molybdenum monophosphide in #187, WC-type structure | r²SCAN | Bader charge of P (on the site beside 6 Mo) -0.78 e | Bader charge of Mo (on the site beside 6 P) 0.78 e
titanium(IV) carbide in #225, P hopping between interstitial positions, at rest P takes a site of C and pushes that atom out, at the highest saddle for diffusion in three dimensions, P next to 2 C and 1 Ti, host Ti displaced off the lattice sites | r²SCAN | Bader charge of P 1.19 e | Bader volume of P 8.5 Å³
cobalt disilicide in #225, (111) cleavage through a layer of substitutional P on Si sites, fluorite-type structure, 2.05 P per nm² or 1 per 4 primitive cells of the plane, neutral cell, cut between atomic planes 1.53 Å apart, with Si outermost on both sides, with P in the crystal before cleaving | r²SCAN | Bader charge of P -0.37 e | shortest P-Co distance 2.243 Å | expansion normal to the sheet -0.04 Å
indium monophosphide, Mg–vacancy defect pair (Mg_In–V_P), charge +2 | r²SCAN | Bader charge of P (mean over 3 atoms 3.0 Å from the defect's centre) -1.12 e | Bader charge of In (mean over 3 atoms 3.9 Å from the defect's centre) 0.76 e | Bader charge of In (mean over 3 atoms 4.3 Å from the defect's centre) 0.83 e | Bader charge of P (mean over 2 atoms 4.5 Å from the defect's centre) -0.81 e | Bader charge of In (mean over 3 atoms 5.0 Å from the defect's centre) 0.82 e | Bader charge of P (mean over 3 atoms 5.5 Å from the defect's centre) -0.81 e
gallium monophosphide, vacancy on the P sublattice (V_P), charge +3, atom: P with 4 Ga at 2.29 to 2.41 Å, 3.9 Å from the defect | r²SCAN | Bader charge of P (ground state) -0.78 e | change in the Bader charge of P (from the perfect crystal) 0.02 e
zircon-type hafnium(IV) silicate, P–vacancy defect pair (P_Si–V_Si), charge -3, atom: P with 4 O at 1.53 to 1.54 Å, part of the defect | r²SCAN | Bader charge of P (ground state) 3.75 e
gold dialuminide in #225, one P atom captured by the Au monovacancy, P next to 8 Al | r²SCAN | Bader charge of P -2.44 e | Bader volume of P 31.5 Å³
Ti2AlC in P63/mmc, P migration by the interstitial mechanism, at the highest saddle for diffusion within the (001) plane, P next to 3 Al and 2 Ti, host Al displaced off the lattice sites | r²SCAN | Bader charge of P -1.98 e | Bader volume of P 25.4 Å³